Computed values

monoclinic Pb3ZrHfSnO9 [Pm]
functional: r2SCAN meta-GGA
D_calc: 8.972 g/cm3
average nearest-neighbour interatomic distance: 2.104 Å
unit cell dimension a: 5.926 Å
b: 4.120 Å
c: 9.233 Å
angle between the a and c axes of the conventional cell: 108.7 deg

SnCSi4 [P2/c]
functional: DFT (PBEsol)
D_calc: 3.785 g/cm3
average nearest-neighbour interatomic distance: 2.045 Å
unit cell dimension a: 5.291 Å
b: 5.302 Å
c: 8.041 Å
angle between the a and c axes of the conventional cell: 109.0 deg

monoclinic Sn2GeSi5 [Pm]
functional: DFT (PBE)
D_calc: 3.849 g/cm3
average nearest-neighbour interatomic distance: 2.424 Å
unit cell dimension a: 5.806 Å
b: 4.091 Å
c: 8.183 Å
angle between the a and c axes of the conventional cell: 90.05 deg

monoclinic HfGe3O8 [P2/m]
functional: DFT (PBEsol)
D_calc: 7.146 g/cm3
average nearest-neighbour interatomic distance: 1.915 Å
unit cell dimension a: 4.521 Å
b: 2.971 Å
c: 9.072 Å
angle between the a and c axes of the conventional cell: 90.31 deg

monoclinic NbSiC2 [Cm]
functional: DFT (PBE)
D_calc: 5.059 g/cm3
average nearest-neighbour interatomic distance: 1.936 Å
unit cell dimension a: 5.975 Å
b: 10.19 Å
c: 4.689 Å
angle between the a and c axes of the conventional cell: 90.10 deg

RbAuIBr2 [P-1]
functional: DFT (PBEsol)
D_calc: 5.440 g/cm3
average nearest-neighbour interatomic distance: 2.705 Å
unit cell dimension a: 7.364 Å
b: 7.640 Å
c: 8.145 Å
avg. NN distance (I): 2.691 Å

tetragonal Ba4HfTiZr2O12 [I4/mmm]
functional: r2SCAN meta-GGA
D_calc: 6.707 g/cm3
average nearest-neighbour interatomic distance: 2.211 Å
unit cell dimension a: 5.865 Å
c: 16.55 Å
avg. distance from Hf to its 6 NNs: 2.095 Å
avg. distance from Ti to its 6 NNs: 2.011 Å

cubic Ca3La [Pm-3m]
functional: DFT (PBE)
D_calc: 2.598 g/cm3
average nearest-neighbour interatomic distance: 3.883 Å
unit cell dimension a: 5.492 Å
avg. distance from Ca to its 12 NNs: 3.883 Å
avg. distance from La to its 12 NNs: 3.883 Å

Y3TiCd5Si6 [P31m]
functional: DFT (PBEsol)
D_calc: 5.393 g/cm3
average nearest-neighbour interatomic distance: 2.638 Å
unit cell dimension a: 7.396 Å
c: 6.795 Å
avg. distance from Ti to its 7 NNs: 2.745 Å
avg. distance from Cd to its 7 NNs: 2.856 Å

monoclinic Ga3Al3Sb3BiAs2 [Cm]
functional: DFT (PBE)
D_calc: 4.979 g/cm3
average nearest-neighbour interatomic distance: 2.581 Å
unit cell dimension a: 7.452 Å
b: 12.91 Å
c: 7.454 Å
angle between the a and c axes of the conventional cell: 109.4 deg

monoclinic Al4As3P [Pm]
functional: DFT (PBE)
D_calc: 3.184 g/cm3
average nearest-neighbour interatomic distance: 2.445 Å
unit cell dimension a: 6.963 Å
b: 4.021 Å
c: 7.159 Å
angle between the a and c axes of the conventional cell: 108.9 deg

monoclinic Mg3Zn2CdO6 [Pm]
functional: r2SCAN meta-GGA
D_calc: 4.552 g/cm3
average nearest-neighbour interatomic distance: 1.984 Å
unit cell dimension a: 5.674 Å
b: 3.275 Å
c: 8.089 Å
angle between the a and c axes of the conventional cell: 90.16 deg

orthorhombic Y2TaNbO8 [C222]
functional: DFT (PBEsol)
D_calc: 5.530 g/cm3
average nearest-neighbour interatomic distance: 2.004 Å
unit cell dimension a: 5.633 Å
b: 10.97 Å
c: 5.633 Å
avg. distance from Nb to its 6 NNs: 1.995 Å

triclinic Rb3Ag2AuC6N6 [P-1]
functional: DFT (PBE)
D_calc: 2.769 g/cm3
average nearest-neighbour interatomic distance: 1.627 Å
unit cell dimension a: 7.994 Å
b: 8.005 Å
c: 9.970 Å
avg. distance from Au to its 2 NNs: 1.976 Å

monoclinic Mg2ZnCd3O6 [Cm]
functional: r2SCAN meta-GGA
D_calc: 5.423 g/cm3
average nearest-neighbour interatomic distance: 2.025 Å
unit cell dimension a: 12.66 Å
b: 3.403 Å
c: 8.011 Å
angle between the a and c axes of the conventional cell: 103.9 deg

monoclinic RuCoIrNiSi8 [P2/m]
functional: r2SCAN meta-GGA
D_calc: 6.351 g/cm3
average nearest-neighbour interatomic distance: 2.319 Å
unit cell dimension a: 6.683 Å
b: 3.839 Å
c: 6.855 Å
angle between the a and c axes of the conventional cell: 109.1 deg

cubic KLi3 [Fm-3m]
functional: DFT (PBEsol)
D_calc: 0.778 g/cm3
average nearest-neighbour interatomic distance: 3.463 Å
unit cell dimension a: 7.997 Å
avg. distance from K to its 8 NNs: 3.463 Å
avg. distance from Li to its 8 NNs: 3.463 Å

trigonal Al5InP6 [P31m]
functional: DFT (PBE)
D_calc: 2.783 g/cm3
average nearest-neighbour interatomic distance: 2.395 Å
unit cell dimension a: 6.815 Å
c: 6.463 Å
avg. distance from In to its 4 NNs: 2.559 Å
avg. distance from Al to its 4 NNs: 2.387 Å

tetragonal TaNbTe8 [P422]
functional: DFT (PBEsol)
D_calc: 7.570 g/cm3
average nearest-neighbour interatomic distance: 2.861 Å
unit cell dimension a: 6.476 Å
c: 6.772 Å
avg. distance from Nb to its 8 NNs: 2.861 Å
avg. distance from Ta to its 8 NNs: 2.862 Å

Mg3ZnSi4N8 [P1]
functional: DFT (PBEsol)
D_calc: 3.564 g/cm3
average nearest-neighbour interatomic distance: 1.824 Å
unit cell dimension a: 5.006 Å
b: 5.267 Å
c: 6.409 Å
avg. distance from Zn to its 4 NNs: 2.056 Å

cubic Ca4Se3O [Pm-3m]
functional: DFT (PBEsol)
D_calc: 3.735 g/cm3
average nearest-neighbour interatomic distance: 2.843 Å
unit cell dimension a: 5.685 Å
avg. distance from Se to its 6 NNs: 2.843 Å
avg. distance from O to its 6 NNs: 2.843 Å

trigonal LiCa2Ag3 [P-3m1]
functional: DFT (PBE)
D_calc: 4.836 g/cm3
average nearest-neighbour interatomic distance: 3.071 Å
unit cell dimension a: 5.106 Å
c: 6.244 Å
avg. distance from Li to its 8 NNs: 3.138 Å
avg. distance from Ca to its 8 NNs: 3.122 Å

triclinic InAlSO2 [P1]
functional: DFT (PBEsol)
D_calc: 4.222 g/cm3
average nearest-neighbour interatomic distance: 1.976 Å
unit cell dimension a: 5.225 Å
b: 5.486 Å
c: 6.415 Å
avg. distance from O to its 2 NNs: 1.859 Å

Bi3Sb3SeS2Te6 [Cm]
functional: PBE+D3(BJ)
D_calc: 7.043 g/cm3
average nearest-neighbour interatomic distance: 2.975 Å
unit cell dimension a: 7.293 Å
b: 12.63 Å
c: 10.03 Å
angle between the a and c axes of the conventional cell: 104.0 deg